DFT results

- ordered Ge0.25Si0.75 (P-4m2), [100] axis strained uniaxially by +1.6%: HSE06 computed bandgap 0.9 eV
- ordered In0.2Ga0.8P0.6Sb0.4 (R3m), +3% equibiaxial strain in (0001): PET-OMAD-S+D3(BJ) (machine-learned potential) (remark: without LO-TO splitting) highest optical phonon frequency at Γ 356 cm-1
- ordered Sn0.5Ge0.5S0.25Se0.75 (Pm): r2SCAN (remark: doubtful) electron band mass 0.37 m_e
- SnSiO4 (Pnc2): r²SCAN+D3(BJ)-ATM min. optical phonon freq. at Γ (imag. as negative) 156.6 cm-1, mean electronic dielectric constant ε∞ 3.805, mean long-wavelength refractive index 1.951
- Sr8RuIr3 (Pm-3m): MACE-MPA-0 (machine-learned potential) (remark: without LO-TO splitting) highest optical phonon frequency at Γ 130 cm-1
- MgZrIrAl (F-43m): TM harmonic average of the effective mass of holes over crystal directions 0.630 m_e
- ZrTa3C4 (Cmmm): PBEsol e-ph coupling constant 0.619, electron mean free path at 300 K 5.593 nm
- ordered Zn0.5Cd0.5Ga2O4 (C2/m), shear strain of +1.2% between the [001] and [010] directions: PBEsol (remark: without LO-TO splitting) highest optical phonon frequency at Γ 676 cm-1
- Ti2NbRhAl4 (Pmmm): PBEsol E_form -0.5 eV per atom
- TaSnSSe3 (P3m1), +4.5% shear strain between [11-20] and [1-100]: r²SCAN+D3(BJ) min. optical phonon freq. at Γ (imag. as negative) 21.74 cm-1
- BaTiN2 (P4/nmm): MS1 computed bandgap 1.0 eV
- W2SnP (P4mm): HSEsol computed bandgap 0.0 eV
- Sc2RuPt (P4/mmm), +1% equibiaxial strain in (100): PBEsol lattice constant c 6.362 angstrom, theoretical density 9.606 g/cc, mean NN distance 2.772 angstrom, shortest Sc nearest-neighbour distance 2.755 angstrom, d_max from Sc to its first coordination shell 3.300 angstrom, out-of-plane strain normal to (100) -0.681 %
- Al3PAsSb (C222), [010] axis strained uniaxially by -2%: r2SCAN d_max from Sb to its first coordination shell 2.616 angstrom, mean transverse strain ε_trans 0.664 %
- tetragonal KN3 (I4/mcm): RPA@r²SCAN (remark: doubtful: it includes the strain energy of another functional's geometry) E_form 0.0 eV per atom [observed: formation enthalpy -0.33 kcal/mol]
- γ′-Ni3Al (Pm-3m), +3.6% biaxial strain in the (110) plane: PBEsol+DMFT largest long-lived d-shell local moment in the paramagnetic state 0.170 Bohr magnetons, maximum equal-time d-shell moment 1.009 Bohr magnetons, quasiparticle mass enhancement 1/Z 1.732
- C49 ZrSi2: r2SCAN d_max from Si to its first coordination shell 2.980 angstrom
- ordered LaNiAs0.5P0.5 (P-6m2): PBEsol cell volume per atom 19 Å³/atom
- Ru4NiPdAl4 (Amm2): HISS cell volume per atom 13 Å³/atom
- ZnHfN2 (P3m1), [0001] axis strained uniaxially by +3%: GW (G0W0@r²SCAN) computed bandgap 3.1 eV
- Ca2SnBi (P4/mmm): r2SCAN computed bandgap 0.0 eV
- LaAlSe2 (P2_1), cell parameters taken from LaGaSe2: HSE06 min. optical phonon freq. at Γ (imag. as negative) 69.27 cm-1
- BNbO4 (F-43m): MACE-MPA-0 (machine-learned potential) Voigt–Reuss–Hill shear modulus 29.98 GPa, E_VRH 83.13 GPa, C11 145.1 GPa, C12 110.5 GPa, C44 43.35 GPa, isotropic Poisson ratio (VRH) 0.387
- Mg2Hg2S3Se (R3m), -3% biaxial strain in the (11-20) plane: HSE06 min. optical phonon freq. at Γ (imag. as negative) 21.15 cm-1